Simulation summary

[HSE06] Nb3Be2 (space group P4/mbm, #127), crystal structure from r2SCAN: Sharvin conductance per unit area through the (001) plane = 0.860 ×10¹⁵ S/m², Sharvin conductance per unit area through the (100) plane = 0.706 ×10¹⁵ S/m², Sharvin conductance per unit area through the (110) plane = 0.646 ×10¹⁵ S/m², Sharvin conductance per unit area through the (101) plane = 0.844 ×10¹⁵ S/m², Sharvin conductance per unit area through the (111) plane = 0.821 ×10¹⁵ S/m²